First-principles data

We ran mBEEF on Ag substituting for Pd in orthorhombic BaPd$_{2}$Al$_{3}$ (space group Cmcm) (1/8 substitution) and found that its electronic density of states near the Fermi level (within about 0.4 eV) is 0.412 states/eV per atom.